Simulation summary

1. the reaction PtCl2(CO)2* + H* → PtCl(CO)2* + HCl* on Si-terminated PtSi(011) (axes b < a < c): r2SCAN+rVV10//rev-vdW-DF2 (remark: this method puts whole depositions too far uphill; a pose with a barely broken bond is lower; a bond is so stretched that an adsorbate may be little more than its pieces) reaction energy with each species adsorbed separately 0.81 eV
2. SiH$_{2}$Br* dissociation to SiHBr* and H* on C54-phase TiSi$_{2}$(131) with mixed Si/Ti termination (indexed with a < b < c): RPBE//rev-vdW-DF2 (remark: not checked against measurements) reaction energy with each species adsorbed separately -0.24 eV
3. the reaction Ti(CH3)Cl* → Ti(CH3)* + Cl* on N/Ti-terminated TiN(100): optB88-vdW//rev-vdW-DF2 (remark: this method puts whole depositions too far uphill) reaction energy with each species adsorbed separately 1.54 eV
4. the reaction [CH3][N]1[Si]2[N]([CH3])[C]12[CH3]* → cyclo[C(CH3)N(CH3)SiN(CH3)]* on Ru(10-11): rev-vdW-DF2 (remark: not checked against measurements; a bond is so stretched that an adsorbate may be little more than its pieces) reaction energy with each species adsorbed separately 0.00 eV
5. CH$_{2}$CN(a) → CHCN(a) + H(a) on the Si-terminated (111) face of NiSi$_{2}$: r2SCAN+rVV10//rev-vdW-DF2 (remark: not checked against measurements) reaction energy with each species adsorbed separately 0.24 eV
6. fragmentation of adsorbed W(CO)$_{2}$ into W(CO) and CO adspecies on Si-terminated t-WSi$_{2}$(112): rev-vdW-DF2 (remark: this method puts whole depositions too far uphill) reaction energy with each species adsorbed separately 1.36 eV
7. dissociation of adsorbed CH$_{3}$CHCH$_{2}$ into adsorbed CH$_{3}$CCH$_{2}$ and H on Mo(110): RPBE//rev-vdW-DF2 (remark: not checked against measurements) reaction energy with each species adsorbed separately -0.40 eV
8. 4H-SiC(11$\bar{2}$0) with all other sites capped by H, reaction SiH2(g) → SiH2* (addition to dangling bonds; one Si atom bonds to the bare site) at a bare Si atom, C-H at a neighbouring site, 1.07 nm² periodic surface cell: ωB97M-V//r2SCAN+rVV10 with a CCSD(T) cluster correction (remark: not checked against measurements; a structure isn't fully relaxed) reaction energy ΔE, separated reactants → product -2.55 eV